formula & space group & method & result \\
\hline
intermetallic MnRh$_4$Zn$_2$Sn & P4/mmm & DFT-r2SCAN & average partial charge on manganese by Bader partitioning 0.88 e; average partial charge on rhodium by Bader partitioning -0.65 e; average partial charge on zinc by Bader partitioning 0.45 e; average partial charge on tin by Bader partitioning 0.81 e \\
manganese palladium oxide (MnPdO$_4$) & P2$_1$/c & r2SCAN+U & bulk-to-shear modulus ratio 1.88; longitudinal elastic wave velocity (v$_l$) 7.68 km/s; shear wave velocity 4.28 km/s; average sound velocity 4.77 km/s; T$_{Debye}$ 662 K; minimum lattice thermal conductivity 2.0 W/mK \\
intermetallic LaNi$_3$Ga & Imma & DFT-r2SCAN & bare plasma frequency ω$_{pl}$ 2.57 eV; Fermi velocity v$_F$ (rms) 2.82 ×10⁵ m/s; interconnect figure of merit ρλ 23.3 ×10⁻¹⁶ Ω m²; smallest intraband plasma frequency 2.35 eV; maximum plasma frequency 2.83 eV; resistivity × MFP along the best axis 21.0 ×10⁻¹⁶ Ω m² \\
intermetallic Li$_4$Ba$_3$Sn$_8$ & C2/m & DFT-r2SCAN & compression modulus 33 GPa \\